DFT results

intermetallic TaVSn2 (No. 107), at p = 1 GPa by AM05 -> volume 20.1 Å³/atom
BiSbF6 (Amm2) by DFT (r2SCAN) -> volume 13.9 Å³/atom
Hg2SnGeP4 (No. 82) by r2SCAN+SOC -> volume 23.7 Å³/atom
Al5P2As2Bi (No. 160) by hybrid DFT (HSE06) -> volume 23.5 Å³/atom
In4NP2As (No. 8) by DFT-PBEsol -> volume 23.2 Å³/atom
copper cobalt bromide Cu2CoBr4 (No. 121) by hybrid DFT (HSE06) -> volume 26.6 Å³/atom
ZrFeRhGa (F-43m), at 3 GPa by SCAN -> volume 14.3 Å³/atom
lanthanum nickel palladium arsenide LaNiPdAs2 (No. 119) by HISS -> volume 18.1 Å³/atom